Simulation summary

Compound & Symmetry & System & experiment & Theory & Remark & Result \\
\hline
Te3SeO8 & C2 & - & - & PBEsol & doubtful & hole mass (harmonic mean over directions) 2.125 m_e \\
chalcopyrite zinc germanium arsenide & - & - & a = 5.672, c = 11.153 Å (chalcopyrite, 298 K) & HSE06 & - & lattice constant a 5.700 Å; lattice constant c 11.21 Å \\
MnCrVTi & F-43m & (110) facet, 4.1 Å thick layer & - & r2SCAN & - & surface energy 2.8 J/m² \\
ZnMgSe2 & Pna21 & - & - & PET-OMat-S (machine-learned potential) & - & volume 25 Å³ per atom \\
SnTe3 & P4/nmm & (001) facet, 12.9 Å thick layer & - & PET-OMAD-S (machine-learned potential) & - & surface energy 0.1 J/m² \\
BiNiSe & P213 & (001) facet, 12.3 Å thick layer & - & TM & - & density of states within about 0.2 eV of the Fermi level 0.530 states/eV per atom \\
SnSrS2F & P4/nmm & - & - & PBEsol & - & density of states within about 0.4 eV of the Fermi level 0.209 states/eV per atom \\
Pd3MgP & P21/m & (010) facet, 5.9 Å thick layer & - & vdW-DF-C09 & - & work function 4.2 eV \\
V3P & I-4 & neutral C interstitial, 32-atom cell & - & r²SCAN-L & - & density of states within about 0.4 eV of the Fermi level 0.815 states/eV per atom \\
Pd3AsSe & C2/m & (001) facet, 12.8 Å thick layer & - & PET-OMAD-S (machine-learned potential) & - & surface energy 0.5 J/m² \\
La4Sc4Ge4CN & Cmmm & - & - & PBEsol & - & volume 22 Å³ per atom \\
Hf2Si2TeS & P4mm & - & - & rev-vdW-DF2 & - & computed band gap 0.0 eV \\
PbSn6GeSi4 & C222 & - & - & PBEsol+D3 & doubtful: it includes the strain energy of another functional's geometry & formation energy 0.2 eV per atom \\
Al3Ir2Ca2 & C2/m & (100) facet, 9.4 Å thick layer & - & PBEsol & - & density of states within about 0.2 eV of the Fermi level 0.555 states/eV per atom \\
Sn2SrTe3 & C2/m & Sb(Te) defect (site 1 of 2), on 1 of 15 sublattice sites & - & r²SCAN+SOC & doubtful: it includes the strain energy of another functional's geometry & substitution energy 1.3 eV \\
Li2TlCl3 & P-4m2 & - & - & mBEEF & - & volume 23 Å³ per atom \\
Mo3TiS7Te & P3m1 & Sc(Mo) defect (site 3 of 3), on 1 of 9 sublattice sites & - & HSE06 & - & net spin moment of the cell 2.426 μB; largest spin moment on one atom 0.500 μB \\
WSc6Sb2 & P31m & Y(Sc) defect (11-fold site), on 1 of 18 sublattice sites & - & PBEsol & - & computed gap between filled and empty levels 0.000 eV \\
Al2Ga4AsSb5 & C2 & (100) facet, 12.8 Å thick layer & - & PBEsol & - & electron affinity 4.2 eV \\
Ti2Ni & - & (101) film, about 14 Å thick ({310} on the underlying cubic axes), with Sc for the outermost Ti & - & LDA & - & work function 2.3 eV \\
RuTl2Cl2Br4 & C2/m & (001) facet, 11.7 Å thick layer & - & r2SCAN & - & mean distance to the nearest neighbour 2.621 Å; distance between the film's outermost nuclei 9.184 Å; shortest distance between two atoms 2.277 Å \\
CuRb4CsSb2 & R-3m & - & - & PBEsol & - & electron effective mass 0.18 electron masses \\
MnSrSi & - & film with its surfaces parallel to the (100) planes, slab thickness of about 10 Å, surface indexed in the ordered cell & - & HSE12 & doubtful & work function 3.0 eV \\
Ca2SrN2 & P-3m1 & (11-20) facet, 7.9 Å thick layer & - & r²SCAN+rVV10 & - & surface energy 1.2 J/m² \\
Ga3Al2NP4 & Cm & - & - & LDA & - & computed smallest direct gap 0.776 eV \\
NiPdPtCo & I-4m2 & (100) facet, 3.8 Å thick layer & - & HSE06 & - & magnetic moment 1.0 μB per atom \\
CuCa2Ge2 & C2/m & - & - & HSE06 & doubtful: it includes the strain energy of another functional's geometry & formation energy -0.5 eV per atom \\
Zn4Ni3Pt & Pmmm & V(Ni)^0 defect (next to 2 Ni, 2 Pt and 8 Zn), 32-atom supercell, referenced to the pure elements & - & r2SCAN & - & formation energy 0.9 eV \\
TiZr2HfN4 & C2/m & V(Hf)^0 defect, 32-atom supercell, referenced to the pure elements & - & r2SCAN & - & formation energy 2.5 eV \\
double perovskite La2MgGeO6 & - & Y(La) defect, on 1 of 8 sublattice sites & - & CAM-B3LYP & - & computed widest gap near the Fermi level 9.448 eV; computed gap between filled and empty levels 9.448 eV \\
Sc6SiSe3S2 & C2/m & - & - & r2SCAN & - & lattice constant a 6.566 Å; lattice constant b 11.37 Å; lattice constant c 6.657 Å \\
InZnRhZr & F-43m & Zn(In)^0 defect, 32-atom supercell & - & r2SCAN & - & density of states within about 0.4 eV of the Fermi level 0.440 states/eV per atom \\